Simulation summary

strontium calcium orthosilicate (SrCaSiO<sub>4</sub>) (#14) by r2SCAN meta-GGA → high-frequency dielectric constant ε<sub>∞</sub> (r2SCAN) 3.12
potassium bismuth telluride (KBiTe<sub>2</sub>) (#166) by r2SCAN meta-GGA → high-frequency dielectric constant ε<sub>∞</sub> (r2SCAN) 10.12
calcium beryllium oxide (CaBeO<sub>2</sub>) (#122) by r2SCAN meta-GGA → high-frequency dielectric constant ε<sub>∞</sub> (r2SCAN) 3.41
PbGaTaO6 (P312) by r2SCAN meta-GGA → high-frequency dielectric constant ε<sub>∞</sub> (r2SCAN) 5.67
Na<sub>2</sub>B<sub>4</sub>O<sub>10</sub>C<sub>2</sub> (#1) by r2SCAN meta-GGA → high-frequency dielectric constant ε<sub>∞</sub> (r2SCAN) 2.28
lithium copper telluride (Li<sub>5</sub>CuTe<sub>3</sub>) (#156) by r2SCAN meta-GGA → high-frequency dielectric constant ε<sub>∞</sub> (r2SCAN) 5.64
ThYTeBr<sub>5</sub> (#6) by r2SCAN meta-GGA → high-frequency dielectric constant ε<sub>∞</sub> (r2SCAN) 5.34
bismuth selenide iodide (BiSeI) (#156) by r2SCAN meta-GGA → high-frequency dielectric constant ε<sub>∞</sub> (r2SCAN) 10.26